Computed values

Compound	Case	Method	Remark	Result
Ir in place of one Si atom 1.4 Å below the Si-terminated MnP-type RhSi(011) surface	axes b < a < c	rev-vdW-DF2	this method missed its lab check on pure metals	formation energy of substitutional Ir on the Si site (referenced to the elemental solids) 3.13 eV; segregation energy relative to the equivalent site 4.2 Å below the surface (negative if this site is favored) -0.59 eV
Rh in place of one Cu atom 1.2 Å below the Cu(110) surface	-	r²SCAN+rVV10 on rescaled rev-vdW-DF2 geometries	the same calculation in rev-vdW-DF2 missed its lab check on pure metals	formation energy of substitutional Rh on the Cu site (referenced to the elemental solids) 0.01 eV; segregation energy relative to the equivalent site 3.7 Å below the surface (negative if this site is favored) 0.07 eV
Rh in place of one Si atom in the top plane of the Mo/Si-terminated tetragonal MoSi2(110) surface	-	BEEF-vdW on rescaled rev-vdW-DF2 geometries	the same calculation in rev-vdW-DF2 missed its lab check on pure metals	formation energy of substitutional Rh on the Si site (referenced to the elemental solids) -0.45 eV; segregation energy relative to the equivalent site 4.5 Å below the surface (negative if this site is favored) -2.97 eV
niobium in place of an zirconium atom in amorphous Cu50Zr50	mean value over the sites sampled	DFT (r2SCAN)	not checked against measurements; a learned potential made the glass; only 1 site gave a value	substitution energy relative to bulk Nb and bulk Zr 0.62 eV
hafnium in place of an niobium atom in amorphous Ni60Nb40	mean value over the sites sampled	PBEsol on r²SCAN geometries	not checked against measurements; a learned potential made the glass; only 2 sites gave a value	substitution energy relative to bulk Hf and bulk Nb -0.53 eV
Rh on one Ti site 0.2 Å below the TiN(100) surface	-	rev-vdW-DF2	this method missed its lab check on pure metals	formation energy of substitutional Rh on the Ti site (referenced to the elemental solids) 4.69 eV; segregation energy relative to the equivalent site 4.2 Å below the surface (negative if this site is favored) -1.10 eV
Zr substituting for one Co atom at a depth of 4.1 Å in Al/Co-terminated CoAl(110)	-	BEEF-vdW on rescaled rev-vdW-DF2 geometries	the same calculation in rev-vdW-DF2 missed its lab check on pure metals	substitution energy of Zr for Co relative to solid Zr and ferromagnetic bulk Co 2.74 eV
Rh substituting for one Pt atom at a depth of 2.3 Å in Pt(111)	-	RPBE on rescaled rev-vdW-DF2 geometries	the same calculation in rev-vdW-DF2 missed its lab check on pure metals	formation energy of substitutional Rh on the Pt site (referenced to the elemental solids) -0.06 eV; segregation energy relative to the equivalent site 4.6 Å below the surface (negative if this site is favored) 0.00 eV
Pd in place of one Al atom 2.3 Å below the Al-terminated θ-CuAl2(001) surface	-	r²SCAN+rVV10 on rescaled rev-vdW-DF2 geometries	the same calculation in rev-vdW-DF2 missed its lab check on pure metals	formation energy of substitutional Pd on the Al site (referenced to the elemental solids) -0.82 eV; segregation energy relative to the equivalent site 4.7 Å below the surface (negative if this site is favored) -0.01 eV
Ag in place of one Ni atom 5.0 Å below the Ni/Si-terminated NiSi(010) surface	axes b < a < c	BEEF-vdW on rescaled rev-vdW-DF2 geometries	the same calculation in rev-vdW-DF2 missed its lab check on pure metals	substitution energy of Ag for Ni relative to solid Ag and ferromagnetic bulk Ni 2.50 eV
Ta substituting for one Si atom at a depth of 5.3 Å in Si-terminated ZrSi2(021)	b > a > c, Ta off-site after relaxation	BEEF-vdW on rescaled rev-vdW-DF2 geometries	the same calculation in rev-vdW-DF2 missed its lab check on pure metals	formation energy of substitutional Ta on the Si site (referenced to the elemental solids) 2.76 eV
H substituting for one Ti atom at a depth of 4.5 Å in Ti(0001)	side-of-vacancy site for H, vacancy formation energy included	rev-vdW-DF2	this method missed its lab check on pure metals; magnetic, but relaxed without spin	substitutional energy of H in place of Ti (H from ½ H2 gas, Ti to bulk Ti) 1.31 eV
rhenium in place of an titanium atom in amorphous TiSi	mean value over the sites sampled	DFT (r2SCAN)	not checked against measurements; a learned potential made the glass	substitution energy relative to bulk Re and bulk Ti 0.93 eV
phosphorus in place of an tantalum atom in amorphous Ni50Ta50	mean value over the sites sampled	RPBE on r²SCAN geometries	not checked against measurements; a learned potential made the glass; only 2 sites gave a value	substitution energy relative to bulk P and bulk Ta -1.13 eV
Nb in place of one Si atom in the top plane of the Si-terminated PtSi(011) surface	axes b < a < c	RPBE on rescaled rev-vdW-DF2 geometries	the same calculation in rev-vdW-DF2 missed its lab check on pure metals; magnetic, but relaxed without spin	formation energy of substitutional Nb on the Si site (referenced to the elemental solids) 2.06 eV; segregation energy relative to the equivalent site 5.1 Å below the surface (negative if this site is favored) 0.26 eV
Sc substituting for one Ir atom at a depth of 0.3 Å in Al/Ir-terminated IrAl(110)	-	RPBE on rescaled rev-vdW-DF2 geometries	the same calculation in rev-vdW-DF2 missed its lab check on pure metals	formation energy of substitutional Sc on the Ir site (referenced to the elemental solids) -0.24 eV; segregation energy relative to the equivalent site 4.4 Å below the surface (negative if this site is favored) -1.60 eV
V substituted at the Ru position in non-crystalline Ru46W28N26	mean value over the sites sampled	RPBE on r²SCAN geometries	not checked against measurements; a learned potential made the glass; only 2 sites gave a value	substitution energy relative to bulk V and bulk Ru -1.29 eV
Ir_Ti defect 4.0 Å beneath the Al-terminated (110) surface of Al3Ti	-	BEEF-vdW on rescaled rev-vdW-DF2 geometries	the same calculation in rev-vdW-DF2 missed its lab check on pure metals	formation energy of substitutional Ir on the Ti site (referenced to the elemental solids) -0.34 eV
Ag_Ni defect at a site 1.7 Å under the (100) surface of ferromagnetically ordered Ni	-	RPBE on rescaled rev-vdW-DF2 geometries	the same calculation in rev-vdW-DF2 missed its lab check on pure metals	substitution energy of Ag for Ni relative to solid Ag and ferromagnetic bulk Ni 1.22 eV; segregation energy relative to the equivalent site 5.2 Å below the surface (negative if this site is favored) 0.12 eV
Ir in place of one Ti atom 1.3 Å below the Si-terminated C49-TiSi2(021) surface	axes a < c < b	BEEF-vdW on rescaled rev-vdW-DF2 geometries	the same calculation in rev-vdW-DF2 missed its lab check on pure metals; the real surface would probably be partly covered by its own adatoms	formation energy of substitutional Ir on the Ti site (referenced to the elemental solids) 1.20 eV; segregation energy relative to the equivalent site 4.5 Å below the surface (negative if this site is favored) -0.93 eV
Nb on Ti's site in amorphous TiB2	mean over sites	PBEsol on r²SCAN geometries	not checked against measurements; a learned potential made the glass	substitution energy relative to bulk Nb and bulk Ti 0.53 eV
Ta substituting for one Ru atom at a depth of 4.4 Å in Ru(10-11)	-	rev-vdW-DF2	this method missed its lab check on pure metals	formation energy of substitutional Ta on the Ru site (referenced to the elemental solids) -0.75 eV